Calculated properties

| compound | case | theory | remark | result |
|---|---|---|---|---|
| reaction Si(CH3)2(N(C(CH3)(NCH3))(CH3))* → Si(CH3)(N(C(CH3)(NCH3))(CH3))* + CH3* on Cu(111) | - | optB88-vdW//rev-vdW-DF2 | not checked against measurements | energy of reaction with all species adsorbed separately 1.07 eV |
| bare β-Si3N4(0001) | reaction Hf(NMe2)4 → Hf(NMe2)3* + NMe2* (dissociative adsorption), 1.50 nm² cell | RPBE//r2SCAN+rVV10 | not checked against measurements; other bonds change too | E_rxn (product vs. separated reactants) -2.14 eV |
| W (110), bare | reaction [C4H11OSi]* + Hf(NMe2)4 → NMe2* + [C4H11OSi]Hf(NMe2)3* (Hf(NMe2)4 = tetrakis(dimethylamido)hafnium) at a full inhibitor layer of methoxytrimethylsilane (bound by SiMe3(OMe) → SiC4H11O* + ½ H2; 2.7 per nm²), 1.48 nm² supercell | optB88-vdW//r2SCAN+rVV10 | not checked against measurements | E(adsorbed products) − E(separated reactants) 0.75 eV |
| ligand dissociation step on Rh(111) (BH₂OC(CF₃)(CHC(CF₃)(O))* → hfac* + BH₂*) | hfac: hexafluoroacetylacetonate | RPBE//rev-vdW-DF2 | not checked against measurements; a bond is so stretched that an adsorbate may be little more than its pieces | energy of reaction with all species adsorbed separately 0.14 eV |
| amorphous MoO3 with 4.1 OH per nm² (a model of molybdenum's native oxide) | reaction O-H* + MoOCl4 → O-MoOCl3* + HCl, 1.46 nm² cell | HSE06-D3(BJ)//r2SCAN+rVV10 | not checked against measurements; one patch of a glass that a learned potential made | reaction energy between isolated reactants and isolated products -0.37 eV |
| dried a-SiO₂ with strained, exposed Si sites and 1.4 free OH/nm² | reaction O-H* + RuO4 → O-RuO3(OH)*, 1.45 nm² supercell | HSE06-D3(BJ)//r2SCAN+rVV10 | not checked against measurements; its electronic state is in doubt; one patch of a glass that a learned potential made; the slab has a lower form | E(adsorbed products) − E(separated reactants) 0.51 eV |
| CHOH(ads) → CH(ads) + OH(ads) on Mo(111) | - | r2SCAN+rVV10//rev-vdW-DF2 | not checked against measurements | energy of reaction with all species adsorbed separately -1.91 eV |
| amorphous Ta2O5 with 4.7 OH per nm² | reaction [C5H7O2]* + MoCl5 → Cl* + [C5H7O2]MoCl4* at a full inhibitor layer of acetylacetone (enol) (bound by Hacac + OH* → C5H7O2* + H2O; 3.1 per nm²), 1.27 nm² cell | rev-vdW-DF2//r2SCAN+rVV10 | not checked against measurements; in the adsorbed product the ligand only bridges to the surface; one patch of a glass that a learned potential made; the slab has a lower form | E(adsorbed products) − E(separated reactants) -0.47 eV |
| a-Al₂O₃ with a surface OH coverage of 7.2 per nm² | reaction O-H* + MoF6 → O-MoF5* + HF at a full inhibitor layer of ethanol (bound by EtOH + OH* → C2H5O* + H2O; 5.4 per nm²), 1.11 nm² supercell | HSE06-D3(BJ)//r2SCAN+rVV10 | not checked against measurements; one patch of a glass that a learned potential made; the slab has a lower form | reaction energy between isolated reactants and isolated products -0.32 eV |
| the reaction SiH3N(CH3)2* → SiH2N(CH3)2* + H* on Ru/Si-terminated CsCl-type RuSi(110) | - | rev-vdW-DF2 | not checked against measurements | energy of reaction with all species adsorbed separately -0.07 eV |
| hydrogenated amorphous silicon, with 10% H (modelled as H12Si108) | reaction Si-Si + H2 → Si-H + H-Si of one molecule with one Si-Si bond, at one 2.33 Å bond picked as typical, with the attacked Si bonded to 4 Si, and the leaving Si to 4 Si at angles of 89°, 111° and 134° to the bond | rev-vdW-DF2 on r2SCAN+rVV10 geometries | the same calculation in r2SCAN+rVV10 missed its lab check on reaction energies; a learned potential made the glass; some cells of the glass have a lower form | reaction energy ΔE referenced to the isolated molecule and the bare glass, negative if favorable 0.95 eV |
| decomposition of adsorbed cyclo[CCCHCHCH] into the adsorbates cyclo[CCCCHCH] and H on ScSi(010) terminated by Sc and Si (unit cell with c < a < b) | - | optB88-vdW//rev-vdW-DF2 | not checked against measurements | energy of reaction with all species adsorbed separately 0.20 eV |
| dissociation of adsorbed MoOCl₃ into adsorbed MoCl₃ and O on Mo/N-terminated β-Mo₂N(001) | - | r2SCAN+rVV10//rev-vdW-DF2 | this method puts whole depositions too far uphill | energy of reaction with all species adsorbed separately 1.00 eV |
| elementary step CH₂CO* + O* → CHCO* + OH* on Ir(111) | - | optB88-vdW//rev-vdW-DF2 | not checked against measurements | energy of reaction with all species adsorbed separately 0.03 eV |
| reaction SiH* → H* + Si* on Ni/Si-terminated NiSi(010) (axes b < a < c) | - | RPBE//rev-vdW-DF2 | not checked against measurements | energy of reaction with all species adsorbed separately -0.04 eV |
| Si(001) 2×1 surface without co-adsorbates | reaction Br* + H* → HBr(g) (recombinative desorption) at facing atoms of two dimer rows (Si-Br and Si-H), 2.36 nm² surface cell | RPBE//r2SCAN+rVV10 | not checked against measurements; a state with two lone dangling bonds may have a lower, spin-polarized form | reaction energy with products at infinite separation 1.99 eV |